r2SCAN on HSE06 geometries run on alpha-quartz SiO2, vacancy on the oxygen sublattice, charge +1, spin 1/2, about C1 symmetry, nucleus: O with 2 Si at 1.61 to 1.62 Å, 1.62 Å from the atom with the most spin, the highest in isotropic coupling's size of 3 such (remark: this charge is never the stable one; in a test radical the isotropic part was over 25% off the all-electron value) finished: isotropic hyperfine parameter a for ¹⁷O = -99.2 MHz, ¹⁷O anisotropic HFCC A_aniso (A∥ = A_iso + 2A_aniso) = -8.53 MHz
r2SCAN on HSE06 geometries run on HfSiO4 (I41/amd), B on Si's site, charge +1, spin 1, about C2v symmetry, nucleus: O with 1 B at 1.41 Å and 2 Hf at 2.17 to 2.28 Å, 2.46 Å from the atom with the most spin, mean of 2 alike (remark: a lower, rearranged state exists; in a test radical the isotropic part was over 25% off the all-electron value) finished: isotropic hyperfine parameter a for ¹⁷O = -8.31 MHz, ¹⁷O anisotropic HFCC A_aniso (A∥ = A_iso + 2A_aniso) = 6.05 MHz
DD-PBE0 on HSE06 geometries run on monoclinic ZrO2, zirconium–oxygen divacancy (V_Zr–V_O), charge -3, spin 1/2, on the O site with 3 Zr at a mean 2.09 Å, about C1 symmetry, nucleus: O with 4 Zr at 2.16 to 2.28 Å, 2.25 Å from the atom with the most spin finished: isotropic hyperfine parameter a for ¹⁷O = -8.23 MHz, ¹⁷O anisotropic HFCC A_aniso (A∥ = A_iso + 2A_aniso) = -1.69 MHz, atomic spin population (Voronoi partitioning) = 0.013 electrons
PBEsol on HSE06 geometries run on InGaZnO4 (P2/m), Li on Zn's site, Ga and Zn ordered in rows, charge +1, spin 1, about C1 symmetry, nucleus: O with 1 Ga at 1.91 Å, 1 Li at 1.97 Å and 1 Zn at 2.03 Å, with the most spin, mean of 2 alike finished: isotropic hyperfine parameter a for ¹⁷O = -10.3 MHz, ¹⁷O anisotropic HFCC A_aniso (A∥ = A_iso + 2A_aniso) = -35.8 MHz, nuclear quadrupole coupling constant of ¹⁷O = -5.41 MHz, atomic spin population (Voronoi partitioning) = 0.485 electrons
HSE06 run on ZnO, cobalt dopant on a zinc site, charge 0, spin 3/2, about C3v symmetry, nucleus: O with 3 Zn at 1.97 Å and 1 Co at 1.99 Å, 1.99 Å from the atom with the most spin, mean of 4 alike finished: isotropic hyperfine parameter a for ¹⁷O = -12.2 MHz, ¹⁷O anisotropic HFCC A_aniso (A∥ = A_iso + 2A_aniso) = -2.23 MHz, nuclear quadrupole coupling constant of ¹⁷O = 0.42 MHz, asymmetry of the EFG tensor = 0.30, atomic spin population (Voronoi partitioning) = 0.059 electrons, net s-electron spin within the atom's projector augmented-wave sphere = 0.004 electrons
HSE06 run on rutile (TiO2), vacancy on the titanium sublattice, charge 0, spin 1, about C1 symmetry, nucleus: O with 2 Ti at 1.79 to 1.81 Å, 2.45 Å from the atom with the most spin (remark: the state is in doubt) finished: isotropic hyperfine parameter a for ¹⁷O = -2.81 MHz, ¹⁷O anisotropic HFCC A_aniso (A∥ = A_iso + 2A_aniso) = -2.22 MHz, nuclear quadrupole coupling constant of ¹⁷O = -0.65 MHz, asymmetry of the EFG tensor = 0.43, atomic spin population (Voronoi partitioning) = 0.023 electrons, net s-electron spin within the atom's projector augmented-wave sphere = 0.001 electrons
r2SCAN on HSE06 geometries run on alpha-Al2O3 (R-3c, no. 167), oxygen-hydrogen pair (O_i–H_i), charge 0, spin 1/2, about C1 symmetry, nucleus: O with 1 H at 1.00 Å and 2 Al at 1.82 to 1.95 Å, part of the defect, 1.86 Å from the atom with the most spin (remark: this charge is never the stable one; in a test radical the isotropic part was over 25% off the all-electron value) finished: isotropic hyperfine parameter a for ¹⁷O = -102 MHz, ¹⁷O anisotropic HFCC A_aniso (A∥ = A_iso + 2A_aniso) = -66.6 MHz
DD-PBE0 on HSE06 geometries run on monoclinic HfO2 (P21/c), Y on Hf's site, charge 0, spin 1/2, about C1 symmetry, nucleus: O with 2 Hf at 1.99 to 2.10 Å and 1 Y at 2.16 Å, 2.9 Å from the atom with the most spin (remark: a lower, rearranged state exists) finished: isotropic hyperfine parameter a for ¹⁷O = -4.86 MHz, ¹⁷O anisotropic HFCC A_aniso (A∥ = A_iso + 2A_aniso) = -4.83 MHz, nuclear quadrupole coupling constant of ¹⁷O = -0.99 MHz, atomic spin population (Voronoi partitioning) = 0.026 electrons
DD-PBE0 on HSE06 geometries run on tetragonal SrTiO3, aluminum dopant on a titanium site, charge +1, spin 1, about C1 symmetry, nucleus: O with 2 Ti at 1.90 to 2.04 Å and 2 Sr at 2.67 to 2.72 Å, 2.72 Å from the atom with the most spin, mean of 2 alike (remark: some of the distortion may be the host's own) finished: isotropic hyperfine parameter a for ¹⁷O = -3.44 MHz, ¹⁷O anisotropic HFCC A_aniso (A∥ = A_iso + 2A_aniso) = -5.09 MHz, nuclear quadrupole coupling constant of ¹⁷O = -1.41 MHz, atomic spin population (Voronoi partitioning) = 0.060 electrons
HSE06 run on bixbyite In2O3 (Ia-3), Sc on In's site, charge +1, spin 1/2, on the In site with 6 O at a mean 2.19 Å, about C1 symmetry, nucleus: O with 4 In at 2.12 to 2.30 Å, 2.74 Å from the atom with the most spin finished: isotropic hyperfine parameter a for ¹⁷O = -10.3 MHz, ¹⁷O anisotropic HFCC A_aniso (A∥ = A_iso + 2A_aniso) = -16.5 MHz, nuclear quadrupole coupling constant of ¹⁷O = -1.77 MHz, asymmetry of the EFG tensor = 0.35, atomic spin population (Voronoi partitioning) = 0.093 electrons, net s-electron spin within the atom's projector augmented-wave sphere = 0.002 electrons
PBEsol on HSE06 geometries run on cubic Y2O3, oxygen interstitial, charge -1, spin 1/2, about C1 symmetry, nucleus: O with 4 Y at 2.23 to 2.30 Å, 2.71 Å from the atom with the most spin (remark: this charge is never the stable one) finished: isotropic hyperfine parameter a for ¹⁷O = -7.13 MHz, ¹⁷O anisotropic HFCC A_aniso (A∥ = A_iso + 2A_aniso) = -10.5 MHz, nuclear quadrupole coupling constant of ¹⁷O = -0.95 MHz, atomic spin population (Voronoi partitioning) = 0.067 electrons
PBEsol on HSE06 geometries run on monoclinic Ga2O3, nitrogen dopant on an oxygen site, charge +2, spin 1/2, on the O site with 3 Ga at a mean 1.91 Å, about C1 symmetry, nucleus: O with 3 Ga at 1.82 to 1.94 Å, 2.84 Å from the atom with the most spin finished: isotropic hyperfine parameter a for ¹⁷O = -5.72 MHz, ¹⁷O anisotropic HFCC A_aniso (A∥ = A_iso + 2A_aniso) = -4.07 MHz, nuclear quadrupole coupling constant of ¹⁷O = 6.53 MHz, atomic spin population (Voronoi partitioning) = 0.023 electrons
DD-PBE0 on HSE06 geometries run on 4H-SiC (P63mc), interstitial O next to interstitial O, 4H polytype, charge +1, spin 1/2, about Cs symmetry, nucleus: O with 1 C at 1.39 Å and 2 Si at 1.70 to 1.71 Å, part of the defect, 1.39 Å from the atom with the most spin (remark: this charge is never the stable one) finished: isotropic hyperfine parameter a for ¹⁷O = -15.5 MHz, ¹⁷O anisotropic HFCC A_aniso (A∥ = A_iso + 2A_aniso) = -5.96 MHz, nuclear quadrupole coupling constant of ¹⁷O = 9.31 MHz, atomic spin population (Voronoi partitioning) = 0.038 electrons
HSE06 run on α-quartz GeO2 (P3_121, no. 152), hydrogen in an interstitial position, charge 0, spin 1/2, about C1 symmetry, nucleus: O with 1 H at 0.98 Å and 1 Ge at 1.78 Å, 2.24 Å from the atom with the most spin (remark: this charge is never the stable one) finished: isotropic hyperfine parameter a for ¹⁷O = -218 MHz, ¹⁷O anisotropic HFCC A_aniso (A∥ = A_iso + 2A_aniso) = -12.7 MHz, nuclear quadrupole coupling constant of ¹⁷O = 7.33 MHz, asymmetry of the EFG tensor = 0.81, atomic spin population (Voronoi partitioning) = 0.108 electrons, net s-electron spin within the atom's projector augmented-wave sphere = 0.023 electrons
PBEsol on HSE06 geometries run on GaN, fluorine-oxygen pair (F_i–O_N), charge +1, spin 1/2, about C1 symmetry, nucleus: O with 4 Ga at 1.94 to 2.14 Å, part of the defect, 3.91 Å from the atom with the most spin (remark: this charge is never the stable one) finished: isotropic hyperfine parameter a for ¹⁷O = 0.43 MHz, ¹⁷O anisotropic HFCC A_aniso (A∥ = A_iso + 2A_aniso) = -0.50 MHz, nuclear quadrupole coupling constant of ¹⁷O = -2.24 MHz, atomic spin population (Voronoi partitioning) = 0.002 electrons